Calculated properties

amorphous GaZnO_x (Ga/Zn = 2/1), Ga atom (neighbours O at 1.82, 1.84, 1.84 and 1.86 Å; nearest metal Zn at 3.19 Å; 4.67 Å from the defect) at an O vacancy (charge +1; the missing O was bonded to 2 Ga and 1 Zn; nearest metals Ga at 1.9 Å, Zn at 2.0 Å, Ga at 2.2 Å, Ga at 3.2 Å and Ga at 3.5 Å) by LAK on r²SCAN geometries (remark: a learned potential made the glass; this form is never the stable one in HSE06) → s-projected atomic spin population (PAW sphere) 0.002 electrons, p-orbital spin population in the atom's PAW sphere 0.002 electrons, d-orbital spin population in the atom's PAW sphere 0.001 electrons
chlorine atom replacing selenium in a free-standing InSe monolayer by r²SCAN+rVV10 + SOC (remark: a shallow level, mostly set by the cell's size; depends on the cell's size; such values missed their lab check) → trap level Et − Ev (1+/0) 1.65 eV, trap depth Ec − Et (1+/0) 0.40 eV, absolute (+1/0) transition level (vacuum level = 0) -4.59 eV
pre-reaction complex of the gas-phase protolysis InF3 + HCOOH → In(HCOO)F2 + HF, singlet by r²SCAN-D4//ωB97X-D3(BJ) (remark: not checked against measurements) → enthalpy change from the free reactants at 298 K -148.0 kJ mol⁻¹
bare Ru(0001), reaction Hf(NMe2)4 → Hf(NMe2)3* + NMe2* (dissociative adsorption), 1.01 nm² cell by rev-vdW-DF2//r²SCAN+rVV10 (remark: r2SCAN+rVV10 missed its lab check on barriers; crowded by its periodic images) → activation energy with respect to the adsorbed reactant 0.64 eV, relative energy of the transition state (zero = separated reactants) -2.59 eV, reverse activation barrier Ea(rev) 0.10 eV, overall activation energy, largest rise from any state to a later one 0.64 eV
the reaction SiCl3OCH(CH2N(CH3)2)(CH3)* → dmap* + SiCl3* on Si-terminated NiSi2(111), dmap: 1-dimethylamino-2-propoxide by optB88-vdW//rev-vdW-DF2 (remark: the same calculation in rev-vdW-DF2 missed its lab check; a lower path, on which other bonds change too, may exist; only an estimate, as no saddle converged) → forward barrier Ea,fwd, referenced to the adsorbed reactant 1.47 eV, Ea,app (from the gas-phase reactant) 0.20 eV
CuO(acac)(ads) on Cu(111), acac: acetylacetonate by rev-vdW-DF2 → q_ads (Bader) -0.99 e, adsorption-induced work function change at a coverage of one adsorbate per 0.9 nm² -0.85 eV, highest harmonic vibrational frequency of the adsorbate 3057 1/cm
indiffusion of atomic hydrogen at the aluminum/scandium-terminated Al3Sc(111) surface, the most weakly bound atom of an adsorbed layer of 10.3 H atoms/nm² (9 per cell), with the others left on the surface, from its most stable site up to 2.15 Å deep to that 2.15 to 4.3 Å deep, no tunneling by r²SCAN+rVV10 + harmonic transition-state theory on rescaled rev-vdW-DF2 geometries and vibrations (remark: not checked against measurements) → log10 of the rate coefficient in 1/s at 200 °C 6.8, log10 of the rate coefficient in 1/s at 300 °C 8.0, log10 of the rate coefficient in 1/s at 400 °C 8.8
the reaction CH2CO* → CH2C* + O* on Ir(211) by RPBE//rev-vdW-DF2 → forward barrier Ea,fwd, referenced to the adsorbed reactant 1.03 eV, Ea,app (from the gas-phase reactant) -0.52 eV
reaction Mo(C6H6)* → Mo* + C6H6* on Si-terminated hexagonal MoSi2(10-11) by harmonic transition-state theory on rev-vdW-DF2 (remark: this method missed its lab check on barriers; the saddle has no imaginary mode on a rigid slab; a much lower path may exist; DFT didn't follow the whole path) → log10(k1/s⁻¹), forward step, T = 200 °C -17.3, log10(k1/s⁻¹), forward step, T = 300 °C -12.0, log10(k1/s⁻¹), forward step, T = 400 °C -8.3, log10 of the reverse reaction rate per site in s⁻¹ at unit coverages and 300 °C 3.1
gaseous Ru(C2H4)(CO)3, name: tricarbonyl(ethylene)ruthenium by ωB97M-V//ωB97X-D3(BJ) → Ru 4d character of the orbital vacated on vertical ionization 52 %, C 2p character of the orbital vacated on vertical ionization 26 %, O 2p character of the orbital vacated on vertical ionization 11 %, C 2s character of the orbital vacated on vertical ionization 7 %, RMS radius of the vertically ionized orbital 1.8 Å
zinc blende AlN doped with 29.2% Sc on the cation sites, stress-free, one quasi-random Al34Sc14N48 cell by HSE06 on r²SCAN+rVV10 geometries (remark: not checked against measurements) → valence band offset relative to the wurtzite phase (anion-aligned) -0.15 eV, LUMO level relative to the wurtzite phase's LUMO, aligned at the anions -0.70 eV
hydroxylated m-HfO2(-111) (2.3 terminal OH nm⁻², 2.3 bridging OH nm⁻²), reaction O-Hf(NMe2)3* + O → O-Hf(NMe2)2(NMeCH2)* + OH (hydrogen abstraction by a radical; following O-H* + Hf(NMe2)4 → O-Hf(NMe2)3* + HNMe2; the grafted Hf is bonded to two O of the surface), 1.31 nm² cell by r²SCAN+rVV10 (remark: not checked against measurements) → energy of the separated products relative to the separated reactants -0.80 eV, energy of reaction from isolated reactants to isolated products, at the best site identified -0.89 eV
gas-phase dissociative ionization e⁻ + CuCp → Cu⁺ + Cp + 2 e⁻ by PBE0-D3(BJ)//ωB97X-D3(BJ) (remark: not checked against measurements) → thermodynamic threshold energy at 0 K 10.13 eV
gas-phase reaction RuH2(PF3)4 → RuH2(PF3)3 + PF3 by optB88-vdW//PBE0-D3(BJ) (remark: the same calculation in ωB97M-V missed its lab check) → heat of reaction, ΔH, at 298 K 166.6 kJ mol⁻¹
the reaction NiCp(NO)(g) + 1/2 Si2Cl6(g) + 9/2 H2(g) → NiSi(s) + CpH(g) + 3 HCl(g) + NH3(g) + H2O(g) by r²SCAN+rVV10//rev-vdW-DF2 (remark: this method missed its lab check, putting depositions too far uphill) → reaction energy (electronic) -2.32 eV, reaction free energy at 200 °C with each gas at 1 bar -2.16 eV, reaction free energy at 300 °C with each gas at 1 bar -2.23 eV, reaction free energy at 400 °C with each gas at 1 bar -2.29 eV
AsH2(SH) → AsH(SH) + H (gas phase) by r²SCAN-D4//ωB97X-D3(BJ) (remark: not checked against measurements) → energy required to break the bond at T = 0 K 2.77 eV
reaction Rh(cyclo[CH2CHCHCHCHCH])(MeCp)* → Rh(MeCp)* + cyclo[CH2CHCHCHCHCH]* on Rh(211) by RPBE//rev-vdW-DF2 (remark: a bond is so stretched that an adsorbate may be little more than its pieces) → forward barrier Ea,fwd, referenced to the adsorbed reactant 0.31 eV
initially clean Si(100)-p(2×2) (asymmetric dimers) with 3.4 F/nm² added, recoil ejection of SiF from the surface, kick along the outward normal to the group SiF as a whole, which has 3 Si-Si bonds to the surface and whose Si lies 1.52 Å below the highest atom, 1.18 nm² cell at 0 K, one trajectory after a recoil of 8.549 eV by r²SCAN molecular dynamics → net potential-energy increase ΔEp after 108.12 fs 6.75 eV, net potential-energy increase ΔEp after 137.54 fs 6.85 eV, net potential-energy increase ΔEp after 176.77 fs 7.00 eV
F_i in a-In-Ga-Zn-O (In:Ga:Zn = 10:1:1), at a site where it rests at charge -1 as a fluoride ion, with F bonded to In at 2.26 Å, In at 2.31 Å, Fermi level at the conduction band minimum, against ½F2 by HSE06 hybrid DFT (remark: a learned potential made the glass; not checked against measurements; one site in one model) → energy of formation for charge state -1 -3.44 eV
single Ru adatom on W(110) with Ga in a quarter of its top layer by r²SCAN+rVV10 (remark: not checked against measurements; the added element's arrangement is assumed) → lowest hopping diffusion barrier 1.193 eV, activation barrier for atomic exchange between the adatom and the surface layer 0.946 eV
the second intermediate in the aqueous cleavage of the Si-N bond of SiF3-NHSiH3 (a cluster model of silicon nitride) by F⁻ with NH4⁺, 3 further explicit waters, etchant at 1 mol/L, its parts already together, associative path; at this point: adduct by B3LYP-D4/C-PCM → Si–N(leaving group) distance 1.819 Å, internuclear separation R(Si–O) of the new bond 1.968 Å, entering group–reaction centre–leaving group bond angle 89 °
clean germanium (001) surface with a 2×1 reconstruction, reaction SiH3CH3(g) → SiH2CH3* + H* (dissociative adsorption; SiH2CH3 goes to the Ge atom and H to the B atom) at the two atoms of one dimer (bare Ge and bare B), 2.56 nm² cell by HSE06-D3(BJ)//r²SCAN+rVV10 (remark: r2SCAN+rVV10 missed its lab check on barriers; a barrierless path may exist; a higher saddle may lie on the way; a lower path may exist; the saddle covers only a later part of the step; the saddle may be that of another motion) → barrier height with respect to the start of the path 0.15 eV, relative energy of the transition state (zero = separated reactants) -0.74 eV, reverse activation barrier Ea(rev) 1.20 eV
amorphous InZnO_x (In/Zn = 1/2), O atom (neighbours Zn at 1.91 Å (which has 3 O), Zn at 1.92 Å (4 O), Zn at 2.05 Å (4 O), In at 2.13 Å (6 O); 2.56 Å from the defect) at an O vacancy holding one H (charge +1; as H on metal; the missing O was bonded to 2 In and 2 Zn; nearest metals Zn at 1.9 Å, In at 2.1 Å, In at 2.3 Å, Zn at 2.9 Å and Zn at 3.5 Å) by LAK ΔSCF on r²SCAN geometries (remark: not checked against measurements; a learned potential made the glass; without the cell's charged background, about 0.2 eV higher per unit of positive charge) → O 1s core-level shift (CLS) from the mean O binding energy in the pristine film 0.31 eV
ZnInGaO4 (zinc indium gallium oxide) in R3m, no. 160, boron on the indium site (B(In)), ordered model, neutral, B relaxed off the site, like an interstitial beside a vacancy, 1e20 defects/cm³, averaged over directions by r²SCAN + T-matrix and Boltzmann transport (remark: this method missed its lab check; the real, disordered material conducts heat much less well) → κph at T = 200 K 26.2 W m⁻¹ K⁻¹, κph at T = 400 K 13.1 W m⁻¹ K⁻¹, κph at T = 600 K 8.95 W m⁻¹ K⁻¹